Zn₂MgSSe₂ (I-4m2) by HSE => a 4.013 Å, c-axis lattice parameter 17.17 Å
NiRuSi (P3m1), substitutional Mn impurity at the Ni site (next to 3 Ni, 6 Ru and 5 Si), 1 in every 12 substituted by r²SCAN => a 4.025 Å, c-axis lattice parameter 5.081 Å, avg. dopant–NN distance (14 neighbors) 2.678 Å, atomic volume change ΔΩ/Ω0 0.702 %